Simulation summary

V2Al3 [P4132], (001) face, 6.6 Å thin film / DFT (PBEsol) / D(E) averaged from about 0.2 eV below to about 0.2 eV above EF 0.928 states/eV per atom
SrCaGa4 [F-43m] / PET-OMAD-S (machine-learned potential) / bulk modulus B0 50 GPa
NiAgBi2 [P-3m1], (11-20) face, 12.9 Å thin film / r2SCAN+rVV10 / surface energy σ 0.88 J/m2
211 MAX phase Ta2AlC, (11-20) face, 4.6 Å thin film / DFT (r2SCAN) / theoretical VBM–CBM gap 0.00 eV [measured: bulk Ta2AlC (211 MAX phase, P63/mmc): band gap = 0 eV (a metal, no gap)]